Computed values

Task: estimate the r2SCAN+rVV10 result for the etch step HBr(g) → Br (on 1 Hf) + H (on 1 O) (HBr splitting its H-Br bond, starting over Hf and O) on uncovered monoclinic HfO2 (-111) (1.31 nm² surface cell) (remark: not checked against measurements; no saddle was found).
Answer: barrier height measured from the initial state of the reaction path 0.00 eV

Task: estimate the HSE06-D3(BJ)//r2SCAN+rVV10 result for the etch step (*N)2SiF2 + HF(g) → (*N)SiF3 + *NH (HF breaking the Si-N back bond; once the site has reacted with 1 HF; the site also has a dative bond to *NH2) on β-Si3N4(0001) (F: 6.0 nm⁻², NH: 6.0 nm⁻²) (1.50 nm² surface cell) (remark: r2SCAN+rVV10 missed its lab check on barriers; a lower adsorbed state, with the proton already passed, may exist).
Answer: forward barrier from the adsorbed state 1.07 eV

Task: estimate the ωB97M-V//r2SCAN+rVV10 result for the reaction Si-H* + BCl3 → Si-BCl2* + HCl (ligand exchange on a hydrogen-ended surface) on Si0.5Ge0.5(100)-(2×1):H surface (one H per dimer atom) (1.22 nm² surface cell) (remark: not checked against measurements; one random arrangement of the alloy).
Answer: E_a (relative to the adsorbed state) 1.75 eV, apparent barrier referenced to separated reactants 1.40 eV, reverse activation barrier measured from the adsorbed final state 1.06 eV and effective energy barrier including the desorption step (largest climb from any state to any later state) 1.75 eV

Task: estimate the r2SCAN+rVV10 result for the reaction O-H* + Hf(NMe2)4 → O-Hf(NMe2)3* + HNMe2 (first ligand exchange) on hydroxylated anatase-phase TiO2 (001), terminal OH site density 4.7 per nm² (1.28 nm² surface cell) (remark: this method missed its lab check on barriers; no saddle was found).
Answer: forward barrier from the beginning of the reaction path 0.00 eV and effective energy barrier including the desorption step (largest climb from any state to any later state) 0.60 eV

Q: What does r2SCAN+rVV10 give for the etch step (*O)3SiBr + HCl(g) → (*O)3SiCl + HBr(g) (HCl replacing Br) on SiO2(101) surface in the α-cristobalite phase with a silanol number of 4.9 OH/nm² (single silanols) (1.63 nm² surface cell) (remark: this method missed its lab check on barriers)?
A: The forward barrier from the adsorbed state is 1.98 eV, the ΔE‡ measured from the separated reactants is 1.52 eV and the E(TS) − E(adsorbed products) is 1.88 eV.

Task: estimate the rev-vdW-DF2//r2SCAN+rVV10 result for the reaction SiH3Me → SiH2Me* + H* (opening one of the surface's Si-Si bonds; SiH3Me = methylsilane) on Si(100)-(2×1) with H-Si-Si-H surface dimers (one H per dimer atom) (1.18 nm² supercell) (remark: r2SCAN+rVV10 missed its lab check on barriers).
Answer: activation energy E_a referenced to the adsorbed state 2.15 eV and transition-state energy referenced to the reactants at infinite separation 1.90 eV

Task: estimate the RPBE//r2SCAN+rVV10 result for the reaction SiH4(g) + H* → SiH3* + H2(g) (exchange with a surface group; the molecule's Si atom gives one of its own H atoms to the leaving group, and takes the surface's) at a surface Si atom on Si(001)-(2×1)-H surface, one P atom located just below the surface reaction site (2.36 nm² surface cell) (remark: not checked against measurements).
Answer: E_a (relative to the adsorbed state) 2.18 eV, apparent barrier referenced to separated reactants 2.35 eV, reverse activation barrier measured from the adsorbed final state 2.28 eV and effective energy barrier including the desorption step (largest climb from any state to any later state) 2.35 eV

Task: estimate the rev-vdW-DF2//r2SCAN+rVV10 result for the reaction SiH2Cl2(g) → SiHCl2* + H* (dissociative adsorption) at the two atoms of one dimer (bare Ge and bare Ge) on otherwise Cl-covered Ge(001)-2×1 (2.56 nm² cell) (remark: r2SCAN+rVV10 missed its lab check on barriers).
Answer: E_a (relative to the adsorbed state) 0.94 eV, apparent barrier referenced to separated reactants 0.27 eV, reverse barrier 1.49 eV and max(E_j − E_i) over all states i and later states j of the reaction path 0.94 eV